DFT results

Task: estimate the DFT (PBEsol) result for Fe2Ni3Cu (space group P4/mmm).
Answer: lattice constant a 2.481 Å, lattice constant c 10.50 Å, density 9.023 g/cm³, mean distance to the nearest neighbour 2.465 Å and mean distance from Ni to its 12 nearest neighbours 2.479 Å